Computed values

RbKH4N2 (Pm) | LDA | a-axis lattice constant 4.553 Å | unit cell dimension b 3.688 Å | cell parameter along the c axis 6.095 Å | mass per unit volume 2.567 g/cm³ | mean nearest-neighbour (NN) spacing 1.465 Å | conventional-cell β 98.19 degrees